DFT results

* ThGeSe(001) slab [I4/mmm, tetragonal]: r2SCAN work function 4.43 eV
* YCu4Si2(111) slab [P42/mnm, tetragonal]: r2SCAN work function 3.67 eV
* Sc2PdAl(103) slab [P4/mmm, tetragonal]: r2SCAN work function 3.60 eV
* Pd25Ge9(10-12) slab [P-3, trigonal]: r2SCAN+rVV10 work function 4.81 eV
* Hf4GaC3(10-12) slab [P63/mmc, hexagonal]: r2SCAN work function 3.58 eV
* SrRh2B2 [Fddd], (100) surface: r2SCAN work function 3.56 eV
* Ti4BN2(023) slab [Cmcm, orthorhombic]: r2SCAN work function 3.61 eV
* Hf6CN2(2-1-11) slab [P-31m, trigonal]: r2SCAN work function 3.87 eV